Calculated properties

zirconium disilicide (ZrSi₂) (space group Cmcm, #63), K at the Zr position (KZr) | DFT (r2SCAN) | partial charge on potassium from Bader analysis 0.52 e | atomic magnetic moment of potassium 0 μ_B | relaxation volume ΔV_rel 12.4 Å^3 | minimum K-Si distance 2.78 Å
M-phase (P21/c) ZrO₂ (001) film with 6 layers of metal ions and vacuum on both sides, 2×1 cell, bare, 1 Be and 1 V_O per 54 Å² cell with Be substituted for Zr, dopants in the outermost cation layer | r2SCAN on r2SCAN+rVV10 geometries (remark: not checked against measurements) | Be solution energy with wurtzite BeO as the Be source and monoclinic ZrO₂ as the sink 0.633 eV per Be | change in the vacuum level difference across the slab relative to the undoped slab (surface closer to the dopants minus surface farther away) -0.29 eV
reaction Ru(Me-amd)2(CO)2* → Ru(Me-amd)2(CO)* + CO* on Ru(10-15) precovered with 5.9 O per nm², 1.69 nm² cell, Me-amd: N,N'-dimethylacetamidinate | r2SCAN+rVV10//rev-vdW-DF2 (remark: the same calculation in rev-vdW-DF2 missed its lab check on clean surfaces' barriers; the layer rearranges into a higher form than its reference, and a lower one may exist; the search may have missed a lower arrangement of the layer; only an estimate, as no saddle converged) | activation energy from the adsorbed reactant 0.88 eV | transition-state energy relative to the gas-phase reactant -3.81 eV
the gas-phase protolysis TiCl3I + HI → TiCl2I2 + HCl | transition-state theory with Eckart tunneling on r2SCAN-D4//ωB97X-D3(BJ) (remark: the same calculation in ωB97M-V missed its lab check on rates) | base-10 logarithm of the limiting high-pressure rate constant k_∞ in cm³ molecule⁻¹ s⁻¹ at 100 °C -20.6 | base-10 logarithm of the limiting high-pressure rate constant k_∞ in cm³ molecule⁻¹ s⁻¹ at 200 °C -19.0 | base-10 logarithm of the limiting high-pressure rate constant k_∞ in cm³ molecule⁻¹ s⁻¹ at 300 °C -18.0 | base-10 logarithm of the limiting high-pressure rate constant k_∞ in cm³ molecule⁻¹ s⁻¹ at 400 °C -17.2
solid Ce(C13H28N3)3 (C13H28N3 has SMILES CC(C)N=C([N-]C(C)C)N(C(C)C)C(C)C), molecular crystal, space group P21/c, 4 formula units per primitive cell | PBE0-D4//rev-vdW-DF2 (remark: the same calculation in rev-vdW-DF2 missed its lab check on differences between like compounds) | static-lattice sublimation energy 143.0 kJ/mol | enthalpy of sublimation at 298 K, estimated as the static sublimation energy minus 2RT 138.0 kJ/mol | D4 dispersion correction to the static sublimation energy 186.2 kJ/mol
Si2N2O (space group Cmc21), Ni on Si's site, charge 0, spin 2, about C1 symmetry | PBEsol on HSE06 geometries | total nitrogen spin population 1.63 electrons | total nickel spin population 1.88 electrons | total oxygen spin population 0.38 electrons | total silicon spin population 0.12 electrons
Al₂SeTe₂ quintuple layer of α-In₂Se₃ type (Te-Al-Se-Al-Te from the top), relaxed starting from the polar arrangement, bottom metal 4-fold, top metal 6-fold coordinated | PBEsol with spin-orbit coupling (remark: not checked against measurements) | Γ-point valence band edge referenced to the upper vacuum level -5.303 eV | E_C − E_vac (vacuum above, CBM at k = Γ + 0.91(M − Γ)) -4.561 eV
non-crystalline In-Ga oxide of metal composition In:Ga = 1:5, O atom (bonded to 2 In and 2 Ga; 3.24 Å from the defect) at interstitial H (charge -1; as H on metal; nearest metals Ga at 1.6 Å, Ga at 2.1 Å, In at 2.9 Å, Ga at 3.0 Å and Ga at 3.0 Å) | DFT (r2SCAN) (remark: not checked against measurements; a learned potential made the glass; usually not the lowest form at this charge; without the cell's charged background, about 0.2 eV higher per unit of positive charge; with the core hole its sign may differ) | initial-state ΔBE(O 1s) vs. the O mean in the defect-free film 0.38 eV | O 1s binding energy shift in the initial-state approximation, relative to the same atom without the defect 0.07 eV
an O vacancy near the interface of amorphous SiO2 on monolayer MoS2, 8.0 Å into the amorphous SiO2 from interface 1, total charge 0, reaction: Si-Si + a free H atom → Si• + H-Si, or a bridge of H | HSE06+D3(BJ) (remark: one path at one site in one model; may include a change elsewhere in the stack; not checked against measurements) | forward energy barrier 0.05 eV | activation energy for the reverse reaction, E_a,r 1.61 eV | ΔE_rxn -1.56 eV
N diffusion along the Σ7 (321)[-111] symmetric tilt grain boundary in bcc Mo | RPBE (remark: the same calculation in r2SCAN missed its lab check) | segregation energy relative to the most stable site in bulk Mo (negative = favourable) -1.59 eV
t-Hf₀.₅Zr₀.₅O₂ (112) slab in vacuum (P42/nmc, 8 cation layers), indexing cell 3.6 × 3.6 × 5.2 Å, alternate-plane Hf/Zr order, substitution per face: 1 NH for O per 37 Å² | LDA on r2SCAN+rVV10 geometries (remark: not checked against measurements; it may have no barrier to the lower form; sensitive to the arrangement of H; only metastable) | absolute electrostatic potential energy difference between the vacuum regions on either side of the slab 0.00 eV
a-Ga₂O₃, O atom (bonded to 3 Ga at 1.84 to 1.92 Å), defect-free, melt-quenched sample 6 | r2SCAN with semicore states (remark: such values missed their lab check; a learned potential made the glass) | ¹⁷O C_Q 5.32 MHz
tantalum mononitride (TaN) (space group Fm3̄m, #225), free-standing wire, 0.78 nm across and running along [110],, 14 atoms per unit cell, composition Ta₇N₇ | PBEsol on rescaled r2SCAN geometries | electronic density of states at the Fermi energy, N(E_F) 0.230 states/(eV atom)
hydroxylated α-Al₂O₃(0001) surface with 15.3 bridging OH groups per nm², Al atom (bonded to 3 N, and to O of the surface) of intact adsorbed Al(NMe2)3, adsorbate coverage of 0.73 per nm² | PBEsol ΔSCF on r2SCAN+rVV10 geometries (remark: its lab check passed, but had no case like this) | Al 2p3/2 CLS relative to the substrate component -0.02 eV
HfO₂(001) (monoclinic, hydroxylated, bridging OH at 7.6 nm⁻²), surface O atom (bonded to 2 Hf, and to Cl of the adsorbate; level with the adsorbate-free surface's top heavy atom) beside reacted ClF3 (split into ClF2 (on Hf and O) and F (on Hf)), adsorbate coverage of 0.95 per nm² | r2SCAN on r2SCAN+rVV10 geometries (remark: other products may be lower) | net Bader charge of the oxygen atom in the ground state -0.89 e
hydrogen-covered InN(0001̄), reaction AlCH3(g) + H* → AlH(CH3)* (insertion in a surface bond) at a surface N atom, H adatoms at 0.75 per surface atom, 1.30 nm² cell | r2SCAN+rVV10 | TS distance between the Al and N atoms that become bonded 1.98 Å | TS distance between the Al and H atoms that become bonded 1.76 Å | d(N–H) at the TS (bond cleaved) 1.44 Å | lower bound on the TS imaginary frequency 1308 cm⁻¹